HSE06+SOC run on vacancy-ordered double perovskite cesium hexachlorostannate (Fm3̄m, #225), conduction electrons finished: Seebeck coefficient (1e+18 cm⁻³ doping, 300 K) = -412 μV/K, Seebeck coefficient (1e+19 cm⁻³ doping, 300 K) = -221 μV/K, Seebeck coefficient (1e+20 cm⁻³ doping, 300 K) = -74 μV/K
r2SCAN+SOC run on Ba₂ZnB₆O₁₂ (P1̄, #2), positive charge carriers (holes) finished: Seebeck coefficient (1e+18 cm⁻³ doping, 300 K) = 661 μV/K, Seebeck coefficient (1e+19 cm⁻³ doping, 300 K) = 462 μV/K, Seebeck coefficient (1e+20 cm⁻³ doping, 300 K) = 263 μV/K, Seebeck coefficient (1e+21 cm⁻³ doping, 300 K) = 59 μV/K
HSE06+SOC run on CuBC₄N₄ (copper(I) tetracyanoborate) (P4̄3m, #215), positive charge carriers (holes) (remark: The holes are so heavy that they may hop rather than move in bands, which the calculation assumes) finished: Seebeck coefficient (1e+18 cm⁻³ doping, 300 K) = 806 μV/K, Seebeck coefficient (1e+19 cm⁻³ doping, 300 K) = 607 μV/K, Seebeck coefficient (1e+20 cm⁻³ doping, 300 K) = 409 μV/K, Seebeck coefficient (1e+21 cm⁻³ doping, 300 K) = 214 μV/K
HSE06+SOC run on CaGa₂As₂O₇ (R32, #155), positive charge carriers (holes) finished: Seebeck coefficient (1e+18 cm⁻³ doping, 300 K) = 740 μV/K, Seebeck coefficient (1e+19 cm⁻³ doping, 300 K) = 542 μV/K, Seebeck coefficient (1e+20 cm⁻³ doping, 300 K) = 348 μV/K, Seebeck coefficient (1e+21 cm⁻³ doping, 300 K) = 170 μV/K
r2SCAN+SOC run on SiO2 (P21/c), electrons finished: Seebeck coefficient (1e+18 cm⁻³ doping, 300 K) = -413 μV/K, Seebeck coefficient (1e+19 cm⁻³ doping, 300 K) = -222 μV/K, Seebeck coefficient (1e+20 cm⁻³ doping, 300 K) = -73 μV/K
r2SCAN+SOC run on Ca₄Bi₂O (I4/mmm, #139), positive charge carriers (holes) (remark: The undoped crystal's own electrons and holes change the coefficient by 10 μV/K or more up to 10¹⁸ per cm³ at 900 K, and the second set's often at heavier doping and lower temperature too. Those values hang on the gap, and on giving electrons and holes the same relaxation time. r2SCAN usually makes a gap too narrow. HSE06 gives these bands a gap of 0.87 eV) finished: Seebeck coefficient (1e+18 cm⁻³ doping, 300 K) = 376 μV/K, Seebeck coefficient (1e+19 cm⁻³ doping, 300 K) = 194 μV/K, Seebeck coefficient (1e+20 cm⁻³ doping, 300 K) = 63 μV/K
HSE06+SOC run on ordered BeSnAs₁.₅P₀.₅ (C2, #5), conduction electrons finished: Seebeck coefficient (1e+18 cm⁻³ doping, 300 K) = -449 μV/K, Seebeck coefficient (1e+19 cm⁻³ doping, 300 K) = -255 μV/K, Seebeck coefficient (1e+20 cm⁻³ doping, 300 K) = -94 μV/K, Seebeck coefficient (1e+21 cm⁻³ doping, 300 K) = -51 μV/K
HSE06+SOC run on SrMgB₂O₅ (P2₁/c, #14), positive charge carriers (holes) (remark: The holes are so heavy that they may hop rather than move in bands, which the calculation assumes) finished: Seebeck coefficient (1e+18 cm⁻³ doping, 300 K) = 705 μV/K, Seebeck coefficient (1e+19 cm⁻³ doping, 300 K) = 507 μV/K, Seebeck coefficient (1e+20 cm⁻³ doping, 300 K) = 309 μV/K, Seebeck coefficient (1e+21 cm⁻³ doping, 300 K) = 119 μV/K
r2SCAN+SOC run on C₆H₆KNaO₇ (P1̄, #2), positive charge carriers (holes) finished: Seebeck coefficient (1e+18 cm⁻³ doping, 300 K) = 740 μV/K, Seebeck coefficient (1e+19 cm⁻³ doping, 300 K) = 542 μV/K, Seebeck coefficient (1e+20 cm⁻³ doping, 300 K) = 342 μV/K, Seebeck coefficient (1e+21 cm⁻³ doping, 300 K) = 132 μV/K
HSE06+SOC run on ordered In₀.₂₅Al₀.₇₅P (P4̄3m, #215), positive charge carriers (holes) finished: Seebeck coefficient (1e+18 cm⁻³ doping, 300 K) = 584 μV/K, Seebeck coefficient (1e+19 cm⁻³ doping, 300 K) = 388 μV/K, Seebeck coefficient (1e+20 cm⁻³ doping, 300 K) = 204 μV/K, Seebeck coefficient (1e+21 cm⁻³ doping, 300 K) = 65 μV/K
r2SCAN+SOC run on Cs2GeCl6 (Fm-3m), electrons finished: Seebeck coefficient (1e+18 cm⁻³ doping, 300 K) = -432 μV/K, Seebeck coefficient (1e+19 cm⁻³ doping, 300 K) = -239 μV/K, Seebeck coefficient (1e+20 cm⁻³ doping, 300 K) = -85 μV/K, Seebeck coefficient (1e+21 cm⁻³ doping, 300 K) = -20 μV/K
HSE06+SOC run on AgHgVO₄ (C2, #5), positive charge carriers (holes) finished: Seebeck coefficient (1e+18 cm⁻³ doping, 300 K) = 662 μV/K, Seebeck coefficient (1e+19 cm⁻³ doping, 300 K) = 464 μV/K, Seebeck coefficient (1e+20 cm⁻³ doping, 300 K) = 268 μV/K, Seebeck coefficient (1e+21 cm⁻³ doping, 300 K) = 92 μV/K
r2SCAN+SOC run on SrCaZnAsP (Cmc21), holes (remark: The undoped crystal's own electrons and holes change the coefficient by 10 μV/K or more up to 10¹⁸ per cm³ at 900 K, and the second set's often at heavier doping and lower temperature too. Those values hang on the gap, and on giving electrons and holes the same relaxation time. r2SCAN usually makes a gap too narrow. HSE06 gives these bands a gap of 1.39 eV) finished: Seebeck coefficient (1e+18 cm⁻³ doping, 300 K) = 428 μV/K, Seebeck coefficient (1e+19 cm⁻³ doping, 300 K) = 243 μV/K, Seebeck coefficient (1e+20 cm⁻³ doping, 300 K) = 104 μV/K, Seebeck coefficient (1e+21 cm⁻³ doping, 300 K) = 40 μV/K
HSE06+SOC run on Cs₃(B₁₂H₁₂)Br (R3̄m, #166), conduction electrons finished: Seebeck coefficient (1e+18 cm⁻³ doping, 300 K) = -379 μV/K, Seebeck coefficient (1e+19 cm⁻³ doping, 300 K) = -191 μV/K, Seebeck coefficient (1e+20 cm⁻³ doping, 300 K) = -57 μV/K
HSE06 run on NaHoSe2 (R-3m), holes finished: Seebeck coefficient (1e+18 cm⁻³ doping, 300 K) = 531 μV/K, Seebeck coefficient (1e+19 cm⁻³ doping, 300 K) = 335 μV/K, Seebeck coefficient (1e+20 cm⁻³ doping, 300 K) = 159 μV/K, Seebeck coefficient (1e+21 cm⁻³ doping, 300 K) = 69 μV/K
HSE06+SOC run on CaHfGeO5 (C2/c), holes finished: Seebeck coefficient (1e+18 cm⁻³ doping, 300 K) = 677 μV/K, Seebeck coefficient (1e+19 cm⁻³ doping, 300 K) = 479 μV/K, Seebeck coefficient (1e+20 cm⁻³ doping, 300 K) = 287 μV/K, Seebeck coefficient (1e+21 cm⁻³ doping, 300 K) = 118 μV/K
r2SCAN+SOC run on 8H-silicon carbide, positive charge carriers (holes) finished: Seebeck coefficient (1e+18 cm⁻³ doping, 300 K) = 608 μV/K, Seebeck coefficient (1e+19 cm⁻³ doping, 300 K) = 410 μV/K, Seebeck coefficient (1e+20 cm⁻³ doping, 300 K) = 216 μV/K, Seebeck coefficient (1e+21 cm⁻³ doping, 300 K) = 71 μV/K
HSE06+SOC run on Cd₂Os(CN)₆ (cadmium hexacyanoosmate(II)) (P3̄1m, #162), conduction electrons finished: Seebeck coefficient (1e+18 cm⁻³ doping, 300 K) = -444 μV/K, Seebeck coefficient (1e+19 cm⁻³ doping, 300 K) = -251 μV/K, Seebeck coefficient (1e+20 cm⁻³ doping, 300 K) = -94 μV/K, Seebeck coefficient (1e+21 cm⁻³ doping, 300 K) = -69 μV/K
HSE06+SOC run on V₂Te₂O₉ (Fdd2, #43), conduction electrons (remark: The electrons are so heavy that they may hop rather than move in bands, which the calculation assumes) finished: Seebeck coefficient (1e+18 cm⁻³ doping, 300 K) = -729 μV/K, Seebeck coefficient (1e+19 cm⁻³ doping, 300 K) = -531 μV/K, Seebeck coefficient (1e+20 cm⁻³ doping, 300 K) = -332 μV/K, Seebeck coefficient (1e+21 cm⁻³ doping, 300 K) = -134 μV/K
r2SCAN+SOC run on HgSnS (Cmcm), electrons (remark: The undoped crystal's own electrons and holes change the coefficient by 10 μV/K or more up to 10²⁰ per cm³ at 300 K, up to 10²¹ at 600 K and up to 10²¹ at 900 K, and the second set's often at heavier doping and lower temperature too. Those values hang on the overlap, and on giving electrons and holes the same relaxation time. r2SCAN can close a real gap. HSE06 gives these bands no gap) finished: Seebeck coefficient (1e+18 cm⁻³ doping, 300 K) = -15 μV/K, Seebeck coefficient (1e+19 cm⁻³ doping, 300 K) = -16 μV/K, Seebeck coefficient (1e+20 cm⁻³ doping, 300 K) = -20 μV/K, Seebeck coefficient (1e+21 cm⁻³ doping, 300 K) = -11 μV/K
HSE06+SOC run on Li₃AuO₃ (P4₂/mnm, #136), positive charge carriers (holes) finished: Seebeck coefficient (1e+18 cm⁻³ doping, 300 K) = 636 μV/K, Seebeck coefficient (1e+19 cm⁻³ doping, 300 K) = 438 μV/K, Seebeck coefficient (1e+20 cm⁻³ doping, 300 K) = 243 μV/K, Seebeck coefficient (1e+21 cm⁻³ doping, 300 K) = 72 μV/K
r2SCAN+SOC run on Na2UO4 (Pbam), electrons (remark: The electrons are so heavy that they may hop rather than move in bands, which the calculation assumes) finished: Seebeck coefficient (1e+18 cm⁻³ doping, 300 K) = -797 μV/K, Seebeck coefficient (1e+19 cm⁻³ doping, 300 K) = -599 μV/K, Seebeck coefficient (1e+20 cm⁻³ doping, 300 K) = -400 μV/K, Seebeck coefficient (1e+21 cm⁻³ doping, 300 K) = -199 μV/K
r2SCAN+SOC run on SrNb2O6 (P21/c), holes (remark: The holes are so heavy that they may hop rather than move in bands, which the calculation assumes) finished: Seebeck coefficient (1e+18 cm⁻³ doping, 300 K) = 775 μV/K, Seebeck coefficient (1e+19 cm⁻³ doping, 300 K) = 577 μV/K, Seebeck coefficient (1e+20 cm⁻³ doping, 300 K) = 380 μV/K, Seebeck coefficient (1e+21 cm⁻³ doping, 300 K) = 188 μV/K
r2SCAN+SOC run on ZnGeN₂ (zinc germanium nitride) (P2₁/c, #14), conduction electrons finished: Seebeck coefficient (1e+18 cm⁻³ doping, 300 K) = -291 μV/K, Seebeck coefficient (1e+19 cm⁻³ doping, 300 K) = -119 μV/K, Seebeck coefficient (1e+20 cm⁻³ doping, 300 K) = -31 μV/K